crystal; symmetry; functional; volume [Å³/atom]
MnSr2SbO6; #87; HSE; 12.4
Sr2Cu3Ge5 (strontium copper germanide); #72; r²SCAN; 19.0